Calculated properties

## C2H6Zn (space group P21/c), at 6 GPa
evGW@r2SCAN results
calculated band gap E_g: 6.43 eV

## scheelite gadolinium arsenate, same cell size and shape as GdTaO4
DFT-HSE06 results
calculated band gap E_g: 5.61 eV

## tetragonal CsNa2AgO2 (space group I4/mmm, tetragonal)
DFT-HSE06 results
calculated band gap E_g: 3.19 eV

## trigonal MnZnS2 (space group P3m1, trigonal), ferromagnetic configuration
DFT-HSE06 results
calculated band gap E_g: 2.32 eV

## tetragonal HfTiGe (space group P4/nmm, tetragonal), (110) in-plane biaxial strain of +1%
DFT-r2SCAN results
calculated band gap E_g: 0.00 eV

## orthorhombic RuGa2 (space group Fddd, orthorhombic), (001) in-plane biaxial strain of -0.5%
MS1 results
calculated band gap E_g: 0.17 eV
experiment: unstrained RuGa2 (Fddd): band gap = 0.42 eV

## rhombohedral CsNaHgBi (space group R3m, rhombohedral)
BEEF-vdW results
calculated band gap E_g: 0.00 eV

## tetragonal La2IrO5 (space group I4/m, tetragonal), (100) in-plane biaxial strain of +1.6%
DFT-r2SCAN results
calculated band gap E_g: 0.00 eV